GGA-PBEsol gives a Rh(Ga) center in monoclinic Ga2O3 (oct. Ga site, charge state 0) a distance from Rh to O (the 4 nearest O) of 2.02 Å, a stretching force constant between Rh and O (the 4 nearest O) of 10.1 eV/Å², a distance from Rh to O (the 5th to 6th nearest O) of 2.05 Å and a stretching force constant between Rh and O (the 5th to 6th nearest O) of 8.0 eV/Å².
r2SCAN-D4//ωB97X-D3(BJ) predicts that the reactant-side complex (gas-phase ligand exchange, WH2Br3 + SiH4 → WH3Br2 + SiH3Br) (doublet spin state) (remark: not checked against measurements; strong spin-orbit coupling is left out) has an enthalpy at 298 K relative to the separated reactants of -13.4 kJ/mol.